First-principles data

crystal	symmetry	system	method	site-averaged sulfur 2p3/2 XPS binding energy calculated with a core hole [eV]	range of S 2p3/2 core-level binding energies across sites [eV]
monoclinic ZrSe2S	P21/m, #11	element: S	r²SCAN, with a core hole	160.55	0.00